DFT results

Formula & Symmetry & System & Theory & Remark & Result \\
\hline
P$_2$Te$_2$S & #166 & - & optB88-vdW & - & computed minimum direct energy gap 0.732 eV \\
C$_8$H$_6$N$_2$O$_2$S$_4$ & #2 & pressurized to 1.5 GPa & HSE06+D3 & - & computed minimum direct energy gap 1.829 eV \\
post-perovskite ZnGeO$_3$ & - & - & HSE06 & doubtful & computed minimum direct energy gap 3.728 eV \\
thoreaulite (Ta$_2$SnO$_6$) & - & pressurized to 10 GPa & LDA & - & computed minimum direct energy gap 2.026 eV \\
ordered Sn$_{0.5}$Ge$_{0.0625}$Si$_{0.4375}$ & #81 & - & mBEEF & - & computed minimum direct energy gap 0.561 eV \\
C$_2$As$_4$O$_4$Se$_3$ & #15 & - & r²SCANh & - & computed minimum direct energy gap 1.431 eV \\
Sc2CuAgTe4 & Ima2 & - & HSE06 & - & computed minimum direct energy gap 1.145 eV \\
Ca$_2$Cu$_2$ZnO$_2$S$_2$ & #139 & +1.5% equibiaxial strain in (100) & SCAN & - & computed minimum direct energy gap 1.454 eV \\
Bi4 S1 Se1 Te4 & Cm, #8 & - & HSE06+D3(BJ) & - & computed minimum direct energy gap 1.117 eV; directionally averaged hole effective mass (harmonic mean) 0.276 m₀ \\
ZnCl$_2$ & - & nanosheet, under an in-plane biaxial strain of +1.5% & HSEsol & - & computed minimum direct energy gap 6.136 eV \\
Ba$_2$SnTe$_3$ & #15 & pressurized to 1.5 GPa & HSE06 & - & computed minimum direct energy gap 2.160 eV \\
C$_{20}$H$_{10}$N$_2$ & #2 & pressurized to 4 GPa & LDA & - & computed minimum direct energy gap 0.616 eV \\
Cs2K3AuO2Te & P-4m2 & on the lattice of K3Rb2AuO2Te & r2SCAN & - & computed minimum direct energy gap 1.560 eV \\
Al$_3$Ga$_4$P$_6$As & #160 & - & GW (G₀W₀@HSE06) & - & computed minimum direct energy gap 2.662 eV \\
In$_2$Ga$_3$Al$_2$P$_7$ & #160 & uniaxial [1$\bar{1}$00] strain of -1.5% & r2SCAN & - & computed minimum direct energy gap 1.468 eV \\
Li$_8$Se$_3$SO$_{16}$ & #3 & - & DSH & - & computed minimum direct energy gap 8.749 eV; median optical transition energy 15.86 eV \\